DFT results

Q: What does PBEsol at r2SCAN's lattice give for the P–Ge complex (PSi–GeSi) in 4H-silicon carbide (4H, q = +1, Cs symmetry)?
A: The mean P–C distance (defect P to 4 C neighbours) is 1.815 Å.